Compound	Space group	Functional	Volume [Å³/atom]
Zr5Zn	P4/mmm	MS-PBEl	21.8